Calculated properties

Q: What does HSE06 give for monoclinic CuP3Si2 (space group #9)?
A: The magnetic moment is 0.0 μ_B/atom.

Q: What does r2SCAN+rVV10 give for orthorhombic AsCd2I (space group #33)?
A: The magnetic moment is 0.0 μ_B/atom.

Task: estimate the r2SCAN result for orthorhombic B2S3 (space group #44).
Answer: magnetic moment 0.0 μ_B/atom

Task: estimate the r2SCAN result for orthorhombic CuMg4Y (space group #65).
Answer: magnetic moment 0.0 μ_B/atom